Calculated properties

Task: estimate the r²SCAN+rVV10 result for cubic Bi₅Se₈ (F4̄3m, #216).
Answer: C11 37.9 GPa, C12 27.8 GPa and C44 4.0 GPa

Task: estimate the r²SCAN+rVV10 result for orthorhombic AgBaBr₅Cs₂ (Cmc2₁, #36).
Answer: effective hole mass along the crystallographic c axis 1.2 mₑ and a-axis hole mass m_h,a 1.3 mₑ

Q: What does r2SCAN give for Sc4BiSb2Se (P2/m)?
A: The optical reflectivity R at 450 nm is 41 %, the optical reflectivity R at 550 nm is 40 %, the optical reflectivity R at 633 nm is 40 % and the optical reflectivity R at 650 nm is 40 %.

Task: estimate the r2SCAN result for cubic PtRh₅Te₈ (F4̄3m, #216).
Answer: bulk modulus 103 GPa

Q: What does r²SCAN+U give for tetragonal AlCoMg₃₀O₃₂ (P4/mmm, #123)?
A: The main component V_zz of the EFG tensor at Co is -1.21 ×10²¹ V/m², the EFG asymmetry parameter η at the Co site is 0.00, the Co NQCC (absolute value) is 12.3 MHz, the max. NQR freq. (Co) is 2.64 MHz, the main component V_zz of the EFG tensor at Al is 0.55 ×10²¹ V/m² and the EFG asymmetry parameter η at the Al site is 0.00.

Q: What does r²SCAN+U give for orthorhombic BaNiO₄Pd (Imma, #74)?
A: The average Ba Bader charge is 1.55 e, the average Ni Bader charge is 1.28 e, the average Pd Bader charge is 1.42 e and the average O Bader charge is -1.06 e.

Task: estimate the r2SCAN result for SrZnB2O5 (C2).
Answer: ΔE(VB1–VB2) 0.49 eV

Q: What does r²SCAN+rVV10 give for monoclinic ordered La₃GeTe₁.₅S₀.₅ (C2/m, #12)?
A: The optical reflectivity R at 450 nm is 30 %, the optical reflectivity R at 550 nm is 29 %, the optical reflectivity R at 633 nm is 28 % and the optical reflectivity R at 650 nm is 29 %.